At the DFT (r2SCAN) level, a sulfur interstitial defect in titanium disilicide [#70] (most stable site, S takes a site of Si and pushes that atom out, S next to 5 Ti and 4 Si, host Si displaced off the lattice sites, S taken from H2S with release of H2) (remark: not checked against measurements) shows a solution energy E_sol excluding zero-point energy of 2.45 eV and a dissolution energy including zero-point vibrational energy of 2.36 eV.
According to PBEsol on rescaled r2SCAN geometries, a carbon interstitial defect in copper [#225] (most stable site, C next to 6 Cu, C taken from diamond) (remark: the same calculation in r2SCAN missed its lab check on heats of solution) has a solution energy E_sol excluding zero-point energy of 2.63 eV.
According to DFT (r2SCAN), a single interstitial Sn atom in a-Ti42C17N41 (relaxed from the largest voids, mean over sites) (remark: not checked against measurements; a learned potential made the glass; the glass settled further at some sites) has an insertion energy relative to bulk Sn of 1.28 eV.
At the PBEsol on r2SCAN geometries level, a single interstitial Zn atom in a-AlN (charge 0, mean over cells' lowest sites) (remark: not checked against measurements; a learned potential made the glass) shows an insertion energy relative to bulk Zn of 1.23 eV and an E_sol (ref. free Zn atom) of -0.36 eV.
At the r2SCAN+rVV10 level, one CO2 molecule in amorphous SiO2 (OH/Si = 1/6, modeled as Si36O75H6) (at one cell's lowest site, centred 2.85 Å from the nearest atom of the undisturbed glass, closest contact O to H 1.96 Å) (remark: not checked against measurements; the glass is a bond-switching model) shows a solution energy (relative to the free gas, negative if bound) of -0.53 eV and a zero-point correction to the dissolution energy of 0.03 eV.
According to PBEsol on r2SCAN geometries, substitutional magnesium on the aluminum site in copper dialuminide [#140] (rich limits set by the pure elements or spontaneous vacancies, ignoring other compounds) (remark: not checked against measurements) has a dissolution energy of Mg from bulk Mg (Cu-rich) of -0.05 eV and a dissolution energy of Mg from bulk Mg (Al-rich) of 0.21 eV.
According to PBEsol on rescaled r2SCAN geometries, one Cl atom captured by the Ni monovacancy in nickel monosilicide [#62] (Cl next to 5 Ni and 1 Si, one Si atom moved from its own site to a site of Ni, including the vacancy's formation, Cl taken from HCl with release of H2, removed Ni referred to the pure element) (remark: not checked against measurements) has a solution energy E_sol excluding zero-point energy of 5.53 eV and a solution energy with zero-point vibrational energy (ZPVE) evaluated at the r2SCAN level of 5.52 eV.
At the r2SCAN+rVV10 level, one CO molecule in glassy SiO2 of low density (at one cell's lowest site, centred 3.34 Å from the nearest atom of the undisturbed glass, closest contact C to O 3.10 Å) (remark: not checked against measurements; the glass is a bond-switching model) shows a solution energy (relative to the free gas, negative if bound) of -0.29 eV and a zero-point correction to the dissolution energy of 0.02 eV.
At the DD-PBE0 on r2SCAN geometries level, an added Co atom in a-SiN:H (H content 20 at.%) (charge +2, Fermi level at mid-gap, mean over cells' lowest sites) (remark: not checked against measurements; the glass is a bond-switching model; the glass settled further in some cells; the guest binds to a flaw of the glass in some cells; this method may prefer other sites) shows an E_sol (ref. free Co atom) of -1.36 eV.
According to RPBE on r2SCAN geometries, a single interstitial Ir atom in a-Ru50Ta50 (relaxed from the largest voids, mean over sites) (remark: not checked against measurements; a learned potential made the glass) has an insertion energy relative to bulk Ir of -0.20 eV and a dissolution energy at the saddle point of the lowest-barrier hop, relative to bulk Ir of 0.75 eV.
According to r2SCAN+rVV10, one H2 molecule in BPSG with an atomic ratio B:P:Si = 3:2:14 (modeled as Si28B6P4O75) (at one cell's lowest site, centred 2.86 Å from the nearest atom of the undisturbed glass, closest contact H to B 2.84 Å) (remark: not checked against measurements; the glass is a bond-switching model) has a solution energy (relative to the free gas, negative if bound) of -0.13 eV and a zero-point correction to the dissolution energy of 0.06 eV.
According to optB86b-vdW on r2SCAN geometries, Si on N's site in Ta2N [P-31m] (the lowest of the inequivalent sites) (remark: not checked against measurements) has a heat of solution of silicon (references: bulk Si, N2) of 5.25 eV.
At the PBEsol on rescaled r2SCAN geometries level, an iodine interstitial defect in titanium nitride [#225] (most stable site, I takes a site of N and pushes that atom out, I next to 6 Ti and 13 N, host N displaced off the lattice sites, I taken from HI with release of H2) (remark: not checked against measurements; the small cell strains the interstitial, raising its energy) shows a solution energy E_sol excluding zero-point energy of 14.31 eV and a solution energy with zero-point vibrational energy (ZPVE) evaluated at the r2SCAN level of 14.34 eV.
According to rev-vdW-DF2 on r2SCAN+rVV10 geometries, one HF molecule in amorphous sp²-bonded BN (at one cell's lowest site, centred 2.66 Å from the nearest atom of the undisturbed glass, closest contact H to N 1.68 Å) (remark: not checked against measurements; the glass is a bond-switching model; for the intact gas, which may also react with the glass) has a solution energy (relative to the free gas, negative if bound) of -0.61 eV.
According to HSE06 on r2SCAN geometries, an extra indium atom in organosilicate glass (SiCOH) with one methyl group per three Si (charge +1, Fermi level at mid-gap, mean over cells' lowest sites) (remark: not checked against measurements; the glass is a bond-switching model) has an E_sol (ref. free In atom) of -1.65 eV.
According to r2SCAN+rVV10, one Xe atom in organosilica glass (SiCOH) with equimolar CH3 and Si (model composition Si22C22O33H66) (at one cell's lowest site, centred 2.66 Å from the nearest atom of the undisturbed glass, closest contact Xe to H 2.84 Å) (remark: not checked against measurements; the glass is a bond-switching model) has a solution energy (relative to the free gas, negative if bound) of -0.15 eV and a zero-point correction to the dissolution energy of 0.01 eV.
According to r2SCAN+rVV10 on rescaled r2SCAN geometries, one F atom captured by the Rh monovacancy in rhodium aluminide [#221] (F next to 2 Al, including the vacancy's formation, F taken from F2 gas, removed Rh referred to the pure element) (remark: not checked against measurements) has a solution energy E_sol excluding zero-point energy of 0.03 eV and a solution energy with zero-point vibrational energy (ZPVE) evaluated at the r2SCAN level of 0.03 eV.
According to PBEsol on rescaled r2SCAN geometries, one H atom captured by the Ru monovacancy in ruthenium aluminide [#221] (H next to 1 Ru, including the vacancy's formation, H taken from H2 gas, removed Ru referred to the pure element) (remark: not checked against measurements) has a solution energy E_sol excluding zero-point energy of 1.44 eV and a solution energy with zero-point vibrational energy (ZPVE) evaluated at the r2SCAN level of 1.50 eV.
According to PBEsol on r2SCAN geometries, Si on N's site in NbN [P-6m2] (remark: not checked against measurements) has a heat of solution of silicon (references: bulk Si, N2) of 5.65 eV.
According to DFT (r2SCAN), interstitial Zn in borosilicate glass at 4 B : 15 Si (charge 0, mean over cells' lowest sites) (remark: not checked against measurements; the glass is a bond-switching model) has an insertion energy relative to bulk Zn of 1.34 eV and an E_sol (ref. free Zn atom) of -0.14 eV.
According to PBEsol on r2SCAN geometries, a single interstitial Al atom in a-Ti42C17N41 (relaxed from the largest voids, mean over sites) (remark: not checked against measurements; a learned potential made the glass) has an insertion energy relative to bulk Al of -1.20 eV.
At the r2SCAN+rVV10 on r2SCAN geometries level, a single interstitial Sc atom in a-Si3N4 (charge 0, mean over cells' lowest sites) (remark: not checked against measurements; a learned potential made the glass; the guest binds to a flaw of the glass in some cells; charge or spin leaves the guest in some cells; the glass settled further in some cells) shows an insertion energy relative to bulk Sc of -1.58 eV and an E_sol (ref. free Sc atom) of -5.78 eV.
According to PBEsol on r2SCAN geometries, a single interstitial Mo atom in a-Ta75Si25 (relaxed from the largest voids, mean over sites) (remark: not checked against measurements; a learned potential made the glass) has an insertion energy relative to bulk Mo of 1.11 eV.
According to r2SCAN+rVV10 on r2SCAN geometries, zinc interstitial in methylated silica glass (SiCOH) with two methyls per three silicon atoms (charge 0, mean over cells' lowest sites) (remark: not checked against measurements; the glass is a bond-switching model) has an insertion energy relative to bulk Zn of 1.43 eV and an E_sol (ref. free Zn atom) of -0.26 eV.
At the optB86b-vdW on r2SCAN geometries level, an aluminum interstitial defect in molybdenum disilicide [#139] (remark: not checked against measurements; may not be converged with the cell's size; it pushes an atom of Si off its site) shows an E_sol(Al) vs. bulk Al of 4.82 eV.
At the PBEsol on rescaled r2SCAN geometries level, vacancy-trapped chlorine in molybdenum [#229] (Cl next to 9 Mo, including the vacancy's formation, Cl taken from Cl2 gas) (remark: not checked against measurements) shows a solution energy E_sol excluding zero-point energy of 2.64 eV and a solution energy with zero-point vibrational energy (ZPVE) evaluated at the r2SCAN level of 2.66 eV.
According to HSE06 on r2SCAN geometries, an extra In atom in fluorosilicate glass (SiOF) with 7% F (charge +3, Fermi level at mid-gap, mean over cells' lowest sites) (remark: not checked against measurements; the glass is a bond-switching model) has an E_sol (ref. free In atom) of 4.47 eV.
According to DFT (r2SCAN), one O atom captured by the N monovacancy in dititanium nitride [#136] (O next to 6 Ti, including the vacancy's formation, O taken from O2 gas, removed N referred to the pure element) (remark: not checked against measurements) has a solution energy E_sol excluding zero-point energy of -1.49 eV and a dissolution energy including zero-point vibrational energy of -1.45 eV.
According to rev-vdW-DF2 on r2SCAN+rVV10 geometries, one Ne atom in SiOCN glass (H atomic fraction 11%, model stoichiometry Si40O40N18C10H14) (at one cell's lowest site, centred 2.91 Å from the nearest atom of the undisturbed glass, closest contact Ne to H 2.91 Å) (remark: not checked against measurements; the glass is a bond-switching model) has a solution energy (relative to the free gas, negative if bound) of -0.12 eV.
At the PBEsol on rescaled r2SCAN geometries level, one O atom captured by the Mo monovacancy in Mo3Al [#223] (O next to 1 Al and 3 Mo, including the vacancy's formation, O taken from H2O with release of H2, removed Mo referred to the pure element) (remark: not checked against measurements) shows a solution energy E_sol excluding zero-point energy of 3.74 eV and a solution energy with zero-point vibrational energy (ZPVE) evaluated at the r2SCAN level of 3.51 eV.
According to PBEsol on r2SCAN geometries, a ruthenium interstitial defect in tantalum carbide [#225] (remark: not checked against measurements) has an E_sol(Ru) vs. bulk Ru of 9.11 eV.
According to RPBE on r2SCAN geometries, Ti on Ta's site in TaSi2 [P6222] (remark: not checked against measurements) has an E_sol(Ti), μ_Ti = E_bulk(Ti), μ_Ta = E_bulk(Ta) of -0.37 eV.